Computed values

According to PBEsol, the neutral point defect C(Si) (site 1 of 2) in NbSi₂C₃ (P3m1, trigonal) (24-atom cell) has a density of states within about 0.4 eV of the Fermi level of 0.290 states/eV per atom. According to PBE, the point defect Ga(Ge) in CaNiGeH (P4/nmm, tetragonal) (12.5% Ga) has a density of states within about 0.4 eV of the Fermi level of 0.381 states/eV per atom. At the PBEsol level, the neutral point defect Inᵢ in InC (Fm3̄m, cubic) (32-atom cell) shows a density of states within about 0.4 eV of the Fermi level of 0.470 states/eV per atom. According to r²SCAN, a 2D form of Nb₂CS₂ has a density of states within about 0.4 eV of the Fermi level of 0.292 states/eV per atom.